ordered HfGe₁.₅Si₀.₅ (Amm2) / r2SCAN meta-GGA / shear modulus 82 GPa / Young's modulus 201 GPa
Heusler InCu₂La / r2SCAN meta-GGA / shear modulus 24 GPa / Young's modulus 65 GPa
Pd₆Y₂B (R3̄m) / DFT (PBEsol) / shear modulus 33 GPa / Young's modulus 92 GPa
Sn(SO4)(SeO4) (P-3) / r2SCAN+rVV10 / shear modulus 29 GPa / Young's modulus 70 GPa
Ge₂SiO₆ (P4₂/mnm) / r2SCAN meta-GGA / shear modulus 170 GPa / Young's modulus 423 GPa
W₂Ta₂C₃N (Cmm2) / r2SCAN meta-GGA / shear modulus 241 GPa / Young's modulus 593 GPa
Ca₂GeS₃ (P3̄m1) / r2SCAN+rVV10 / shear modulus 44 GPa / Young's modulus 107 GPa
Cu4Ga3AlTe8 (C2) / r2SCAN+rVV10 / shear modulus 28 GPa / Young's modulus 72 GPa
Co₂SiP₅ (C2/m) / r2SCAN meta-GGA / shear modulus 99 GPa / Young's modulus 243 GPa
Ti5S8 (C2/m) / r2SCAN meta-GGA / shear modulus 53 GPa / Young's modulus 127 GPa
V₃MgO₈ (P2₁/c) / r2SCAN+U / shear modulus 46 GPa / Young's modulus 120 GPa
GaZnAu (F4̄3m) / r2SCAN meta-GGA / shear modulus 12 GPa / Young's modulus 34 GPa